Simulation summary

Within r2SCAN+rVV10, RuIrBi<sub>6</sub> (space group C2/m, No. 12) is found to have a N(E<sub>F</sub>) including spin-orbit coupling of 0.58 per eV per atom.
MgZr<sub>2</sub>O<sub>5</sub> (space group Cmcm, No. 63) was studied in r2SCAN, where its G equals 63.0 GPa, its Young's modulus equals 166 GPa, its Poisson's ratio equals 0.32, its ρ equals 4.42 g/cm^3, its hydrostatic bulk modulus equals 153 GPa and its universal anisotropy index A^U equals 0.68.
Within r2SCAN+rVV10, Tl<sub>4</sub>GeSe<sub>4</sub> (space group C2/c, No. 15) is found to have a volume per atom of 29 Å³ per atom.
Within r2SCAN, EuAl<sub>4</sub> (space group I4/mmm, No. 139) is found to have a Re(ε) at 633 nm of 4.6 and an optical dielectric constant (imaginary part, 633 nm) of 30.
Within r2SCAN+rVV10, NaPb<sub>2</sub>NpTe<sub>4</sub> (space group P2/m, No. 10) is found to have an E<sub>form</sub> of -0.9 eV/atom.
Nb<sub>6</sub>CP<sub>2</sub> (space group C2/m, No. 12) was studied in r2SCAN, where its reflectance at a wavelength of 450 nm equals 53 %, its reflectance at a wavelength of 550 nm equals 54 %, its reflectance at a wavelength of 633 nm equals 56 % and its reflectance at a wavelength of 650 nm equals 57 %.
CrRuIr<sub>4</sub> (space group C2/m, No. 12) was studied in r2SCAN, where its Cr 3d partial density of states at the Fermi level per eV per Cr atom equals 0.81, its Ru 4d partial density of states at the Fermi level per eV per Ru atom equals 0.82 and its Ir 5d partial density of states at the Fermi level per eV per Ir atom equals 0.87.
BaCuCr<sub>2</sub>O<sub>8</sub> (space group P-1, No. 2) was studied in r2SCAN+U, where its principal component of the electric field gradient at the barium site equals 3.41 ×10²¹ V/m², its EFG asymmetry parameter η at the Ba site equals 0.83, its magnitude of e²qQ/h at the Ba site equals 19.4 MHz, its Ba NQR frequency ν<sub>NQR</sub> (highest line) equals 10.8 MHz, its principal component of the electric field gradient at the copper site equals -20.5 ×10²¹ V/m² and its EFG asymmetry parameter η at the Cu site equals 0.03.
C8H12N2O6 (space group P21/c) was studied in r2SCAN+rVV10, where its volume per atom equals 9 Å³ per atom.
Zr<sub>12</sub>IrIn<sub>3</sub> (space group P4/mmm, No. 123) was studied in r2SCAN, where its Bader partial charge averaged over Zr sites equals 0.59 e, its Bader partial charge averaged over Ir sites equals -2.71 e and its Bader partial charge averaged over In sites equals -1.48 e.
Within r2SCAN, V<sub>4</sub>PdPt<sub>5</sub> (space group P4/mmm, No. 123) (remark: metallic, and in good metals electrons carry most of the heat) is found to have a K/μ of 1.94, a v<sub>l</sub> of 4.99 km/s, a shear sound velocity of 2.76 km/s, an average elastic wave velocity v<sub>m</sub> of 3.08 km/s, a Debye temperature (Θ<sub>D</sub>) of 377 K and a κ<sub>ph</sub>,min of 0.99 W m-1 K-1.
Cu<sub>4</sub>InGe (space group F-43m, No. 216) was studied in r2SCAN, where its Im ε<sub>inter</sub> at ħω = 3 eV equals 10 and its Im ε<sub>inter</sub> at ħω = 5 eV equals 6.9.